DFT results

* Co1 Ni2 Si6 (P-3m1), (10-10) facet, 9.8 Å film: GGA-PBEsol work function 4.85 eV
* Rh1 Zr2 (I4/mcm): r²SCAN density of states within about 0.4 eV of the Fermi level 1.186 states/eV per atom